Calculations on the reaction O-H* + O-Zr(NEt2)3* → (O)2Zr(NEt2)2* + HNEt2 (later ligand exchange; following O-H* + Zr(NEt2)4 → O-Zr(NEt2)3* + HNEt2; the grafted Zr is bonded to two O of the surface) on hydroxylated monoclinic ZrO2(-111), with 4.5 bridging OH per nm² (1.33 nm² cell) with RPBE//r²SCAN+rVV10 (remark: not checked against measurements; other bonds change too) yield a reaction energy to the separated products of -0.51 eV and a ΔE_des (gaseous product) of -0.63 eV. With r²SCAN+rVV10//rev-vdW-DF2, we obtain for the reaction TiCp2(NH)* + H* → TiCp(NH)* + CpH* on N/Ti-terminated TiN(100) (remark: this method puts whole depositions too far uphill) a surface reaction energy ΔE, each adsorbate in its own cell of 0.61 eV. With r²SCAN+rVV10, we obtain for the ligand transfer F* + BBr3 → Br* + BFBr2, which hands Br to a top Zn atom (originally bonded to 5 F) on (110) ZnF2 (1.65 nm² cell) (remark: not checked against measurements; the product has a lower form) a reaction energy from the most strongly bound state found to the separated products of 1.52 eV. With RPBE//rev-vdW-DF2, we obtain for the reaction Al(N(CH3)2)(Cp)* → Al(Cp)* + N(CH3)2* on Al-terminated D023-ZrAl3(110) (remark: this method puts whole depositions too far uphill) a surface reaction energy ΔE, each adsorbate in its own cell of -0.38 eV. Calculations on N2H4* dissociation to 2 NH2* on the Ru(0001) surface covered with 9.8 CO per nm² (1.02 nm² cell) with RPBE//rev-vdW-DF2 (remark: not checked against measurements) yield a surface reaction energy ΔE, each adsorbate in its own cell of -1.04 eV. Calculations on SiH3Cl* → SiH3* + Cl* on Co/Si-terminated CoSi(100) with 3.2 Me-amd per nm² (1.56 nm² cell, Me-amd: N,N'-dimethylacetamidinate) with RPBE//rev-vdW-DF2 (remark: not checked against measurements; the surface itself rearranges; the layer rearranges into a higher form than its reference, and a lower one may exist; it may split as it lands; the layer rearranges into a lower form than its reference; the layer has a lower arrangement that the search missed) yield a surface reaction energy ΔE, each adsorbate in its own cell of -0.57 eV. Calculations on the reaction AlH(CH3)2* → Al(CH3)2* + H* on Al/Ni-terminated NiAl(110) precovered with 1.2 iPr-dad per nm² (1.64 nm² cell, iPr-dad: 1,4-diisopropyl-1,4-diazabutadiene) with r²SCAN+rVV10//rev-vdW-DF2 (remark: this method puts whole depositions too far uphill) yield a surface reaction energy ΔE, each adsorbate in its own cell of -0.23 eV. Calculations on the reaction Ge-O + HBr → Ge-Br + H-O of one molecule with one Ge-O bond in amorphous GeO2 (at one 1.75 Å bond picked as typical, with the attacked Ge bonded to 4 O, and the leaving O to 2 Ge at an angle of 135° to the bond) with r²SCAN+rVV10 (remark: this method missed its lab check on reaction energies; a learned potential made the glass; the attacked bond doesn't fully break) yield a reaction energy relative to the gas-phase molecule and the pristine glass (negative = exothermic) of 0.19 eV. With RPBE//rev-vdW-DF2, we obtain for the reaction cyclo[C(CH2O)CHCHCHCH]* → cyclo[C(CHO)CHCHCHCH]* + H* on Pt(111) (remark: not checked against measurements) a surface reaction energy ΔE, each adsorbate in its own cell of -0.33 eV. Calculations on CH3CH2OH(ads) → CH3CH2O(ads) + H(ads) on acetylacetonate-covered Mo(110) (2.3 ligands/nm²) (1.75 nm² cell, acac: acetylacetonate) with rev-vdW-DF2 (remark: not checked against measurements; the layer has a lower arrangement that the search missed) yield a surface reaction energy ΔE, each adsorbate in its own cell of -1.38 eV. With rev-vdW-DF2//r²SCAN+rVV10, we obtain for the reaction SiH3* → SiH2* + H* (decomposition of an adsorbed fragment; the group's H moves to a surface Ge atom that is three or more bonds from its site, and its Si atom bonds to a surface Ge atom that is two bonds from its site) at the two atoms of one dimer (Ge-SiH3 and Ge-H) on otherwise clean 2×1-reconstructed Ge(001) under an in-plane strain of +1.5% (2.64 nm² cell) (remark: not checked against measurements) a reaction energy to the product at the most stable site found of 0.00 eV. With rev-vdW-DF2//r²SCAN+rVV10, we obtain for the reaction SiH2Cl* → SiHCl* + H* (decomposition of an adsorbed fragment; the group's H moves to a surface Ge atom that is two bonds from its site, and its Si atom bonds to a surface Ge atom that is two bonds from its site) at the two atoms of one dimer (Ge-SiH2Cl and Sn-Cl) on otherwise bare Ge(001)-(2×1) (2.56 nm² cell) (remark: not checked against measurements; the reference surface relaxed to a lower form) a reaction energy to the product at the most stable site found of 0.03 eV. Calculations on the reaction Ru(EtCp)* → Ru* + (EtCp)* on Al/Ru-terminated RuAl(110) with rev-vdW-DF2 (remark: this method puts whole depositions too far uphill) yield a surface reaction energy ΔE, each adsorbate in its own cell of 0.93 eV. With rev-vdW-DF2, we obtain for the reaction CHCCHCHCHC* → CHCHCHC* + CHC* on Ni/Si-terminated NiSi(010) (axes b < a < c) (remark: not checked against measurements; the surface itself rearranges) a surface reaction energy ΔE, each adsorbate in its own cell of 0.63 eV. With optB88-vdW//rev-vdW-DF2, we obtain for Si3H8* + I* → SiH3SiH2SiH2* + HI* on TaSi2(10-12) (Si termination, precovered with 6.5 I per nm²) (1.53 nm² cell) (remark: not checked against measurements; the surface itself rearranges; an adsorbed state may be short-lived; it may split as it lands; the search may have missed a lower arrangement of the layer) a surface reaction energy ΔE, each adsorbate in its own cell of 0.92 eV. Calculations on the dissociation of adsorbed SiCl3F into adsorbed SiCl3 and F on the Si/Ti-terminated Ti5Si3(0001) surface with r²SCAN+rVV10//rev-vdW-DF2 (remark: not checked against measurements; run without spin, with rev-vdW-DF2's change with spin added; the program warned about an electronic state) yield a surface reaction energy ΔE, each adsorbate in its own cell of -1.82 eV. Calculations on the reaction CO* → C* + O* on Si-terminated Mo3Si(110) precovered with 3.0 CO per nm² (1.35 nm² cell) with rev-vdW-DF2 (remark: not checked against measurements) yield a surface reaction energy ΔE, each adsorbate in its own cell of 0.53 eV. Calculations on the etch step (*Si)2(*SiH)Si• + PF5(g) → (*Si)2(*SiH)SiF + PF4(g) (the dangling bond taking F from PF5) on Si(100)-(2×1), with one H on each dimer atom (1.18 nm² cell) with HSE06-D3(BJ)//r²SCAN+rVV10 (remark: not checked against measurements; other bonds change too) yield an E_rxn (non-interacting products minus non-interacting reactants) of -0.18 eV, a ΔE (separated reactants → adsorbed products) of -0.52 eV and an E_des of the gaseous product of 0.35 eV. With r²SCAN on r²SCAN+rVV10 geometries, we obtain for the reaction Hf-O + H2 → Hf-H + H-O of one molecule with one Hf-O bond in amorphous-phase Hf2Si2O5N2 (at one 2.21 Å bond picked for a low transition state, with the attacked Hf bonded to 6 O, and the leaving O to 3 Hf at angles of 99° and 137° to the bond) (remark: the same calculation in r2SCAN+rVV10 missed its lab check on reaction energies; a learned potential made the glass; other bonds change too; the search is unsure in glasses with a metal; the attacked bond doesn't fully break) a reaction energy relative to the gas-phase molecule and the pristine glass (negative = exothermic) of 0.33 eV. With r²SCAN+rVV10//rev-vdW-DF2, we obtain for the decomposition of AlCl2* to AlCl* + Cl* over Al/Co-terminated CoAl(110) in the presence of preadsorbed atomic phosphorus (5.5 atoms/nm²) (0.91 nm² cell) (remark: this method puts whole depositions too far uphill; the energy of spin polarization is rev-vdW-DF2's; the program warned about an electronic state; the slab's lower magnetic state isn't used) a surface reaction energy ΔE, each adsorbate in its own cell of 0.83 eV. Calculations on the ligand transfer F* + Al(C2H5)3 → C2H5* + AlF(C2H5)2, which hands C2H5 to a top Al atom (originally bonded to 3 O and 3 F) on fluorine-passivated α-Al2O3(0001) with 15.3 fluorine atoms per nm² (1.37 nm² cell) with RPBE//r²SCAN+rVV10 (remark: not checked against measurements; a surface atom is also pulled from its site) yield a ΔE_rxn (separated reactants → adsorbed products, before desorption) of 0.73 eV. Calculations on the etch step (*N)2(*NH)Si(NH2) + HCl(g) + H2O(g) → (*N)2(*NH)SiCl + H2O(g) + NH3(g) (HCl replacing NH2, with H2O as the proton's relay) on β-Si3N4(0001) surface with 6.0 NH2 and 6.0 NH groups per nm² (1.50 nm² cell) with r²SCAN+rVV10 (remark: not checked against measurements) yield an energy of the separated products relative to the separated reactants of -0.46 eV, a ΔE_rxn (separated reactants → adsorbed products, before desorption) of -1.23 eV and an energy required to desorb both product molecules into the gas phase of 0.78 eV. Calculations on the reaction SiF* → F* + Si* on Co/Si-terminated CoSi2(110) with RPBE//rev-vdW-DF2 (remark: not checked against measurements) yield a surface reaction energy ΔE, each adsorbate in its own cell of 0.66 eV. Calculations on the etch step (*O)SiF3 + HCl(g) + NH3(g) → *OH + NH3(g) + SiClF3(g) (HCl breaking the last Si-O back bond, with NH3 as the proton's relay; once the site has reacted with 2 HF) on a-SiO2 with 4.1 surface OH sites per nm² (at the Si that starts bonded to F at 1.56, F at 1.57, F at 1.57 and O at 1.60 Å, whose 1.60 Å bond breaks, 1.45 nm² cell) with HSE06-D3(BJ)//r²SCAN+rVV10 with a CCSD(T) cluster correction (remark: not checked against measurements; one patch of a glass that a learned potential made; one site of one small amorphous model; the product is barely a minimum; the surface is metastable, as it has a lower form) yield a ΔE (separated reactants → adsorbed products) of -0.22 eV and an energy change on desorption of both gaseous product molecules of 0.64 eV. Calculations on the reaction W((CH3)3CN)2(N(CH3)2)2* + H* → W((CH3)3CN)2(N(CH3)2)* + HN(CH3)2* on Si-terminated tetragonal WSi2(112) with rev-vdW-DF2 (remark: this method puts whole depositions too far uphill) yield a surface reaction energy ΔE, each adsorbate in its own cell of -0.71 eV. Calculations on the reaction Al(iPr-amd)(CH3)* → Al(CH3)* + iPr-amd* on Al-terminated Ni2Al3(10-11) (iPr-amd: N,N'-diisopropylacetamidinate) with optB88-vdW//rev-vdW-DF2 (remark: this method puts whole depositions too far uphill) yield a surface reaction energy ΔE, each adsorbate in its own cell of -0.02 eV. With RPBE//rev-vdW-DF2, we obtain for the decomposition of surface-bound CH3CHCH2 to surface-bound CH2CHCH2 and H on Ir(211) with 7.3 coadsorbed CO per nm² (1.09 nm² cell) (remark: not checked against measurements; the layer rearranges into a higher form than its reference, and a lower one may exist; the layer rearranges into a lower form than its reference; the layer has a lower arrangement that the search missed) a surface reaction energy ΔE, each adsorbate in its own cell of -0.04 eV. Calculations on the etch step (*N)(*O)2Si(NH2) + HF(g) + H2O(g) → (*N)(*O)SiF(NH2) + *OH + H2O(g) (HF breaking the Si-O back bond, with H2O as the proton's relay) on amorphous Si2N2O with 1.7 NH2, 3.4 OH and 3.4 NH per nm² (at the Si that starts bonded to O at 1.63, O at 1.64, N at 1.71 and N at 1.72 Å, whose 1.63 Å bond breaks, 1.18 nm² cell) with rev-vdW-DF2//r²SCAN+rVV10 (remark: not checked against measurements; its edge-sharing tetrahedra may be unusually reactive; one patch of a glass that a learned potential made; one site of one small amorphous model; the surface is metastable, as it has a lower form) yield an E_rxn (non-interacting products minus non-interacting reactants) of -0.23 eV and a ΔE (separated reactants → adsorbed products) of -1.15 eV. With rev-vdW-DF2, we obtain for SiCH3* → CH3* + Si* on Al/Cu-terminated θ-CuAl2(101) (remark: not checked against measurements) a surface reaction energy ΔE, each adsorbate in its own cell of 0.06 eV. With RPBE//r²SCAN+rVV10, we obtain for the reaction AsH2C(CH3)3(g) → AsHC(CH3)3* + H* (dissociative adsorption) at the two atoms of one dimer (bare As and bare As) on clean AlAs(001)-c(4×4)β (the dimer is the middle one of its block, 1.28 nm² cell) (remark: not checked against measurements; other bonds change too) a ΔE_rxn from the separated reactants to the product of 1.48 eV. Calculations on the reaction Ga(CH3)2* + H* → GaCH3* + CH4(g) (elimination from an adsorbed fragment; the group's CH3 leaves with the other site's H) at the two atoms of one dimer (Ge-Ga(CH3)2 and Ge-H) on otherwise hydrogen-covered, 2×1-reconstructed (001) surface of silicon (2.36 nm² cell) with HSE06-D3(BJ)//r²SCAN+rVV10 with a CCSD(T) cluster correction (remark: not checked against measurements) yield a reaction energy to the separated products of 0.74 eV, an energy change to the adsorbed products, before desorption of 0.56 eV and a ΔE_des (gaseous product) of 0.18 eV. Calculations on the etch step (*Br)(*P)GaBr2 → the surface without it + GaBr3(g) (GaBr3 leaving; once the site has reacted with 3 Br2) on pristine GaP(110) surface (1.25 nm² cell) with r²SCAN+rVV10 (remark: not checked against measurements) yield a reaction energy to the separated products of 1.14 eV.